Computed values

According to r²SCAN+U+rVV10, CoMnO4 [Pmc21] has an energy of exfoliation of 22.0 meV/Å^2.
According to r2SCAN, Zr4Mn3Fe3Co2(10-14) [R-3m] has a surface energy of 2.29 J/m².
According to r²SCAN+rVV10, Sr5Ag2Bi5 [C2/m] has an E_f of -0.83 eV/atom.
At the r2SCAN level, Hf26Nb2Mo4C19N13 [Pmmm] shows a modulus of rigidity of 190 GPa and a modulus of elasticity of 460 GPa.